DFT results

Within transition-state theory on r2SCAN+rVV10, the reaction C2H5S2* → C2H5S* + S* at a full inhibitor layer of 1,2-ethanedithiol (bound by ethanedithiol → C2H5S2* + ½ H2; 3.4 per nm²) on W(110) (clean surface) (1.48 nm² supercell) (remark: this method missed its lab check on layers' densities and losses; faster ways of decomposing weren't searched; the product can fall back, so it assumes a further step that takes 1 s; the products may lie far above their lowest places; with estimated vibrations) is found to have a log10 of the net rate per site in s⁻¹, ignoring competing reactions (150 °C) of 10.1, a log10 of the net rate per site in s⁻¹, ignoring competing reactions (250 °C) of 8.2, a log10 of the net rate per site in s⁻¹, ignoring competing reactions (350 °C) of 6.8 and a log10 of the net rate per site in s⁻¹, ignoring competing reactions (450 °C) of 5.8.
Within transition-state theory on rev-vdW-DF2//r2SCAN+rVV10, the reaction [C5H7O2]* + RuCpEt(CO)2 → Et* + [C5H7O2]Ru(C5H5)(CO)2* (RuCpEt(CO)2 = dicarbonyl(cyclopentadienyl)(ethyl)ruthenium) at a full inhibitor layer of acetylacetone (enol) (bound by Hacac → C5H7O2* + ½ H2; 3.4 per nm²) on bare TiN(100) (1.78 nm² cell, gas at 10 Pa) (remark: not checked against measurements; from a constrained structure, not a true saddle; its electronic state is in doubt; with estimated vibrations) is found to have a log10 of the rate constant of the reaction from the adsorbed state in s⁻¹ (250 °C) of -35.1.
Within transition-state theory on rev-vdW-DF2//r2SCAN+rVV10, MoCl5 adsorbed on a full inhibitor layer of aniline (bound by aniline → C6H6N* + ½ H2; 3.9 per nm²) on Cu(100) (clean surface) (1.01 nm² supercell) (remark: not checked against measurements; it binds more strongly between the inhibitors; rates may be too high at low temperature; the adsorbed precursor is ionized, so this holds only at about one per cell; with estimated vibrations) is found to have a Arrhenius activation energy of molecular desorption (400 °C) of 0.86 eV, a log10 of the rate constant of molecular desorption in s⁻¹ (250 °C) of 8.5, a log10 of the rate constant of molecular desorption in s⁻¹ (400 °C) of 10.4 and a log10 of the rate constant of molecular desorption in s⁻¹ (550 °C) of 11.6.
Within rev-vdW-DF2//r2SCAN+rVV10, the reaction Hf(NMe2)4 → C8H23HfN4* + H* (by C-H scission, on the surface's metal atoms; Hf(NMe2)4 = tetrakis(dimethylamido)hafnium) at a full inhibitor layer of aniline (bound by aniline → C6H6N* + ½ H2; 4.0 per nm²), less one molecule per cell, on Ru(0001) surface covered by a quarter monolayer of oxygen on hcp sites in a (2×2) pattern (1.76 nm² supercell) (remark: not checked against measurements) is found to have a transition-state energy (relative to the separated reactants) of 0.05 eV, an activation barrier (from the adsorbed state) of 0.96 eV, a shift of the transition-state energy by the inhibitor (inhibited less uninhibited surface, each at its best site) of 1.97 eV and a reaction energy (from the separated reactants to the adsorbed products) of -0.09 eV.
Within transition-state theory on rev-vdW-DF2//r2SCAN+rVV10, the reaction Ru(EtCp)2 → RuC14H17* + H* (Ru(EtCp)2 = bis(ethylcyclopentadienyl)ruthenium) at a full inhibitor layer of butanethiol (bound by BuSH → C4H9S* + H*; 0.7 per nm²) on dried a-SiO2 with strained, exposed Si sites and 1.4 free OH/nm² (1.45 nm² surface unit cell, gas-phase pressure of 10 Pa) (remark: not checked against measurements; from a constrained structure, not a true saddle; one patch of a glass that a learned potential made; the slab has a lower form; with estimated vibrations) is found to have a Arrhenius activation energy of the reaction from the adsorbed state (250 °C) of 1.90 eV, a log10 of the rate constant of the reaction from the adsorbed state in s⁻¹ (250 °C) of -7.2, a log10 of the reverse rate constant in s⁻¹ (250 °C) of 4.1 and a log10 of the forward rate per site in s⁻¹, ignoring the reverse reaction (250 °C) of -14.5.
The reaction O-H* + HfCp(NMe2)3 → O-Hf(C5H5)(NMe2)2* + HNMe2 (HfCp(NMe2)3 = (cyclopentadienyl)tris(dimethylamido)hafnium) at a full inhibitor layer of 1-octanethiol (bound by OctSH + OH* → C8H17S* + H2O; 4.2 per nm²), less one molecule per cell, on OH-terminated amorphous HfO2 (6.7 OH nm⁻²) (1.19 nm² surface unit cell, gas-phase pressure of 10 Pa) was studied in transition-state theory on HSE06-D3(BJ)//r2SCAN+rVV10 (remark: not checked against measurements; a spectator ligand has slipped on or left its metal; a surface atom is drawn up, over an unknown barrier; from a constrained structure, not a true saddle; one patch of a glass that a learned potential made; the separated products may be too high; the top may be a constrained point on the way into the layer; with estimated vibrations), where its log10 of the net rate per site in s⁻¹, ignoring competing reactions (150 °C) equals -24.6, its log10 of the net rate per site in s⁻¹, ignoring competing reactions (250 °C) equals -21.3 and its log10 of the net rate per site in s⁻¹, ignoring competing reactions (350 °C) equals -19.0.
Within rev-vdW-DF2//r2SCAN+rVV10, tricarbonyl(trimethylenemethane)ruthenium adsorbed on a full inhibitor layer of phenol (bound by phenol → C6H5O* + H*; 1.7 per nm²), less one molecule per cell, on a-Si3N4 with 4.3 NH2/nm² and 4.3 NH/nm² (1.16 nm² supercell) (remark: not checked against measurements; one patch of a glass that a learned potential made; the slab has a lower form) is found to have a molecular adsorption energy (negative if bound) of -0.65 eV.